1. tetragonal TiNb2Mn3 in P4/mmm, No. 123, +1.2% uniaxial strain parallel to [001]: r2SCAN meta-GGA average transverse strain -0.243 %
2. C7H5P in Pc, -0.5% uniaxial strain along [010]: HSE06+D3 (remark: doubtful: the cell may not be fully relaxed) average transverse strain 0.349 %
3. tetragonal TaRh2Al in P4/mmm, No. 123, -1% uniaxial strain parallel to [110]: r2SCAN meta-GGA average transverse strain 0.341 %
4. trigonal Sn3S2Te4 in P3m1, No. 156, +1.5% uniaxial strain parallel to [11-20]: rev-vdW-DF2 average transverse strain -0.836 %
5. CdBi2S4 in R-3m, -1.5% uniaxial strain along [1-100]: HSE06+D3 average transverse strain 0.513 %
6. rhombohedral WCo4NiSi9 in R3m, No. 160, -1.2% uniaxial strain parallel to [1-100]: r2SCAN meta-GGA average transverse strain 0.364 %
7. MgGa in C2/m, +1.6% uniaxial strain along [001]: r2SCAN meta-GGA (remark: doubtful: the cells may differ in a second way, such as a distortion that only some of them made, so their differences needn't come from the stated change) average transverse strain -0.732 %
8. tetragonal Np2Te5 in P42/nmc, No. 137, +1.5% uniaxial strain parallel to [110]: GGA-PBEsol average transverse strain -0.544 %
9. rhombohedral MgAl10O16 in R3m, No. 160, -1.6% uniaxial strain parallel to [1-100]: HSE06 hybrid DFT average transverse strain 0.420 %
10. tetragonal MgZr2Mo in P4/mmm, No. 123, +2.25% uniaxial strain parallel to [001]: r2SCAN meta-GGA average transverse strain -0.547 %
11. 1T-tantalum disulphide, +2% uniaxial strain parallel to [11-20]: r2SCAN+D3(BJ) average transverse strain -0.403 %
12. hexagonal URhAl in P-62m, No. 189, +0.75% uniaxial strain parallel to [0001]: GGA-PBEsol average transverse strain -0.333 %
13. SrPbZn2O2S2 in P3m1, +2.4% uniaxial strain along [11-20]: r2SCAN+rVV10 average transverse strain -0.820 %
14. Te in P3121, +1.2% uniaxial strain along [0001]: HSE06 hybrid DFT average transverse strain -0.955 %
15. trigonal V2PdAuS4 in P312, No. 149, -0.5% uniaxial strain parallel to [0001]: r2SCAN meta-GGA average transverse strain 0.162 %
16. laitakarite (Bi4Se3) in R-3m, +2.4% uniaxial strain along [0001]: r2SCAN+D3(BJ) average transverse strain -0.526 %